* adsorbed AlI3 on the aluminum-terminated (110) surface of Al3Ti already bearing 3.6 N(CH3)2 per square nanometer, surface cell area 1.4 nm²: rev-vdW-DF2 (remark: the layer rearranges into a higher form than its reference, and a lower one may exist) shortest bond from adsorbate Al to surface Ti 2.64 Å, shortest bond from adsorbate Al to surface Al 2.85 Å, shortest bond from adsorbate I to surface Al 2.83 Å, longest Al-I bond length within the adsorbate 2.92 Å